Calculated properties

Calculations on Rb2PdH6 [Fm-3m] (-0.8% uniaxial strain along [110]) with M05-2X yield a calculated minimum direct band gap of 6.675 eV.

With r2SCAN, we obtain for SrPbSn2O6 [R3] a mean nearest-neighbour distance of 2.134 Å, a unit-cell edge length a of 5.577 Å, a lattice constant c of 16.86 Å, an average distance from Pb to its 3 nearest neighbors of 2.356 Å and an average distance from Sr to its 3 nearest neighbors of 2.425 Å.